Computed values

rev-vdW-DF2 gives the platinum (111) surface with adsorbed CHC (slab cell with a surface area of 1.29 nm²) (remark: the surface itself rearranges; at best metastable in rev-vdW-DF2; may be far too high, as forms that rebuild the surface were set aside) an adlayer formation energy per adsorbate at 7.0/nm², with gaseous CH4 and H2 as reference states of 3.42 eV and an adlayer formation energy per adsorbate at 7.8/nm², with gaseous CH4 and H2 as reference states of 3.71 eV.